Task: estimate the HISS result for V_In + 3H near the interface of a-Al2O3 on bixbyite In2O3(001) (3.7 Å into the bixbyite In2O3 from interface 1) (remark: one site in one model; shallow levels aren't counted).
Answer: thermodynamically stable charge state q at E_F = E_v of bixbyite In2O3 1 e and equilibrium charge state (E_F at the CBM of bixbyite-type In2O3) 0.00 e

Q: What does PBEsol + Boltzmann transport with a constant mean free path give for NbS3-HP in P2_1/m (r2SCAN structure, axes b < a < c) (remark: the same calculation in r2SCAN missed its lab check; without dispersion, so weakly bound layers or chains may lie too far apart; a component's sign depends on the scattering that is assumed; so anisotropic that a polycrystal's value can lie far from the mean; numerically unsure, as it hardly conducts in one direction)?
A: The ordinary Hall coefficient R_0 in the weak-field limit at 295 K, averaged over directions (negative for electron-like carriers) is -26.6 ×10⁻¹⁰ m³/C.

Task: estimate the RPBE + transition-state theory with r²SCAN vibrations result for Ru2Si in Pnma (0.2 at.% excess Si) (remark: the same calculation in r2SCAN missed its lab check on diffusion in compounds; a lower path may exist).
Answer: diffusion activation energy Q of Ru along [100] for net transport, not tracer diffusion, at 300 °C 2.18 eV, lg D of Ru parallel to a at 100 °C, mass-transport diffusivity rather than tracer diffusivity, D in cm² s⁻¹ -34.1, lg D of Ru parallel to a at 300 °C, mass-transport diffusivity rather than tracer diffusivity, D in cm² s⁻¹ -23.8 and lg D of Ru parallel to a at 400 °C, mass-transport diffusivity rather than tracer diffusivity, D in cm² s⁻¹ -20.9

Task: estimate the scalar-relativistic ωB97M-V result for an isolated pair of neutral P and Ar atoms (lowest electronic state found, relative to the separate atoms) (remark: not checked against measurements).
Answer: interatomic potential energy U(r) at r = 0.45 Å 903.6 eV, interatomic potential energy U(r) at r = 0.5 Å 674.2 eV, interatomic potential energy U(r) at r = 0.6 Å 404.9 eV, interatomic potential energy U(r) at r = 0.7 Å 264.0 eV, interatomic potential energy U(r) at r = 0.8 Å 181.4 eV and interatomic potential energy U(r) at r = 0.9 Å 124.7 eV

Q: What does r²SCAN-D4//ωB97X-D3(BJ) give for the gas-phase dissociative ionization e⁻ + PO2Cl → PO2⁺ + Cl + 2 e⁻ (remark: not checked against measurements)?
A: The reaction threshold energy from thermochemistry at 0 K is 14.31 eV.

Q: What does PBEsol ΔSCF on r²SCAN geometries give for a N-site vacancy in Si2N2O in Cmc2_1 (charge +1, atom: O with 2 Si at 1.60 to 1.65 Å, 2.6 Å from the defect) (remark: such values missed their lab check)?
A: The O 1s BE shift vs. pristine crystal is 0.89 eV.

Q: What does ωB97M-V//ωB97X-D3(BJ) give for the gas-phase dissociative ionization e⁻ + SbH2(OMe) → SbH(OMe) + H⁺ + 2 e⁻ (remark: not checked against measurements)?
A: The reaction threshold energy from thermochemistry at 0 K is 16.18 eV.

Task: estimate the r²SCAN+rVV10 result for a freestanding (-101)-oriented monoclinic HfO2 (P21/c) thin film with a thickness of 5 cation layers (bare) (remark: not checked against measurements).
Answer: bond length averaged over cation layer 1 as counted from each of the two surfaces 2.066 Å, bond length averaged over cation layer 2 as counted from each of the two surfaces 2.123 Å and bond length averaged over cation layer 3 as counted from each of the two surfaces 2.133 Å

Q: What does DD-PBE0 on HSE06 geometries give for the O self-interstitial in alpha-quartz SiO2 in P3_221 (charge -1, spin 1/2, about C1 symmetry, nucleus: O with 2 Si at 1.70 to 1.82 Å, part of the defect and with the most spin) (remark: the sign means little, as η is near 1)?
A: The ¹⁷O C_Q is -8.21 MHz.

Q: What does DFT-r2SCAN give for an B atom inserted into amorphous TiN (relaxed from the largest voids, mean over sites) (remark: a learned potential made the glass)?
A: The net atomic charge of B at its resting site from Bader analysis is 1.20 e, the V_B(B), relaxed site is 5.7 Å³, the B magmom, relaxed site is 0.0 μB and the d_min(B–X) at rest, X = any neighbouring atom is 1.48 Å.

Q: What does r²SCAN-D4//ωB97X-D3(BJ) give for the protolytic ligand substitution of MoF6(g) with CH3CH(CH3)OH(g) that produces Mo(CH3CH(CH3)O)F5(g) and releases HF(g) (remark: the same calculation in ωB97M-V missed its lab check on activation energies)?
A: The activation enthalpy ΔH‡ at 298 K for the singlet pathway from isolated reactants is 24.0 kJ mol⁻¹.

Q: What does DFT-PBEsol give for Rh80N20 (amorphous) (melt-quenched) (remark: some light atoms bonded to each other; a learned potential made the glass)?
A: The density of states at the Fermi level is 1.2 states/(eV atom).

Task: estimate the HSE06 (relaxed in HSE06) result for O vacancy in a-InGaZnO4 (quench rate 3 K/ps) (168-atom sample no. 2) (remark: a learned potential made the glass; not checked against measurements; corrected for the glass's own relaxation).
Answer: activation energy for long-range migration out of the deepest trap site, charge +2 1.68 eV

Task: estimate the scalar-relativistic ωB97M-V result for an isolated pair of neutral Pt and Hg atoms (lowest electronic state found, relative to the separate atoms) (remark: not checked against measurements).
Answer: interatomic potential energy U(r) at r = 0.45 Å 8152.0 eV, interatomic potential energy U(r) at r = 0.5 Å 5651.3 eV, interatomic potential energy U(r) at r = 0.6 Å 2935.6 eV, interatomic potential energy U(r) at r = 0.7 Å 1643.4 eV, interatomic potential energy U(r) at r = 0.8 Å 959.9 eV and interatomic potential energy U(r) at r = 0.9 Å 579.9 eV

Task: estimate the transition-state theory on r²SCAN+rVV10 result for the reaction butanal → butanal* (bound by its C and its O) on hydroxylated m-ZrO2(-111) slab carrying 4.5 bridging OH per nm² (1.33 nm² cell, gas at 10 Pa) (remark: this method missed its lab check on sticking probabilities; includes a rearrangement of the surface; with estimated vibrations).
Answer: log10 of the first-order pre-exponential factor for reaction of the adsorbed species in s⁻¹ at 250 °C 11.8 and log10 of the first-order rate constant for reaction of the adsorbed species, in s⁻¹, at 250 °C 11.1

Task: estimate the LAK on r²SCAN geometries result for an O atom (bonded to 2 In and 1 Zn; 3.54 Å from the defect) at interstitial H (charge -1; as H on metal; nearest metals Zn at 1.8 Å, In at 1.8 Å, Zn at 3.0 Å, Ga at 3.0 Å and In at 3.0 Å) in amorphous mixed oxide of indium, gallium and zinc in the atomic proportions 2:1:2 (remark: such values missed their lab check; a learned potential made the glass; usually not the lowest form at this charge; includes a lasting rearrangement of the glass).
Answer: ¹⁷O quadrupole coupling C_Q (eQV_zz/h) 5.47 MHz

Q: What does HISS give for an O-site vacancy in zincite (ZnO) (net spin 1 μB at charge +1 and 0 μB at charge 0) (remark: one charge is never the lowest (negative U); such values missed their lab check)?
A: The E_em^vert (e⁻ capture, initial q = +1) is 0.18 eV, the vertical electron photoionization energy of the defect in charge state 0 is 2.72 eV, the vertical optical emission energy, defect to valence band, charge 0 before capture is 0.75 eV and the vertical photoionisation energy for hole release from charge state +1 is 3.28 eV.

Q: What does r²SCAN on PBEsol geometries give for antisite mixing between the sublattices of TaSi2 in P6_222 (long-range order parameter 0.76, where 1 is ordered and 0 random)?
A: The density of states at the Fermi level is 0.32 states/(eV atom) and the total energy per atom referenced to the perfect lattice is 0.251 eV atom⁻¹.

Task: estimate the r²SCAN+rVV10 result for a short-circuited Al(001)/BaTiO3(001)/Al(001) capacitor with a tetragonal P4mm film (17 cation planes thick, ending in TiO2, fcc Al strained to fit the film, abrupt single-domain model, planes counted from the interface that the polarization points away from) (remark: not checked against measurements).
Answer: mean cation Bader charge q_Bader in cation plane 13 2.27 e, mean cation Bader charge q_Bader in cation plane 14 1.56 e, mean cation Bader charge q_Bader in cation plane 15 2.25 e, mean cation Bader charge q_Bader in cation plane 16 1.56 e and mean cation Bader charge q_Bader in cation plane 17 1.91 e

Q: What does RPBE on r²SCAN geometries give for vacancy-mediated migration of Si in NbN in P-6m2 (on Nb's site, paired with a vacancy of Nb) (remark: the same calculation in r2SCAN missed its lab check)?
A: The activation energy of diffusion at a fixed vacancy concentration is 1.88 eV.

Q: What does harmonic transition-state theory on r²SCAN+rVV10//rev-vdW-DF2 give for the reaction Mo((CH3)3CN)2(N(CH3)2)2* → Mo((CH3)3CN)2(CH3NCH2)(N(CH3)2)* + H* on Mo(110) precovered with 3.4 C2H5 per nm² (1.75 nm² cell) (remark: the same calculation in rev-vdW-DF2 missed its lab check on clean surfaces' barriers; the layer rearranges into a higher form than its reference, and a lower one may exist; may be too fast, as any rise to the separated fragments isn't counted)?
A: The log10 of the forward rate constant in s⁻¹ at 200 °C is 9.2, the log10 of the forward rate constant in s⁻¹ at 300 °C is 9.9, the log10 of the forward rate constant in s⁻¹ at 400 °C is 10.4 and the log10 of the probability of reaction per impinging gas molecule at 300 °C, provided the layer does not block it is 0.0.

Q: What does r²SCAN+rVV10 give for a 5-atom Ir cluster on monolayer MoSe2 (unreacted with the surface) (remark: this method missed its lab check)?
A: The energy of the heaped or upright form less the flat-lying form is -1.58 eV.

Task: estimate the RPBE//rev-vdW-DF2 result for CO-precovered Ru(0001) (7.9 CO per nm²) with adsorbed Ru(CO) (1.02 nm² cell) (remark: the same calculation in rev-vdW-DF2 missed its lab check on clean surfaces; an adsorbed state may be short-lived).
Answer: formation energy w.r.t. Ru(s) + CH4(g) + H2O(g) + H2(g) 4.18 eV and change in adsorption energy relative to the clean surface (positive = weaker binding) 1.66 eV

Q: What does RPBE on rescaled r²SCAN geometries give for a suspended (110)-oriented film, 1.36 nm in thickness, of MoSi2 in I4/mmm (6 atomic layers, 300 K, current along [1-1-1]) (remark: not checked against measurements)?
A: The ballistic conductance per unit width G/W is 5.59 G₀/nm, the area-normalized ballistic conductance is 0.316 ×10¹⁵ S/m², the conductance per unit cross section relative to bulk in the ballistic limit is 2.17 and the bulk-normalized conductivity (CRTA, same τ as bulk) is 1.30.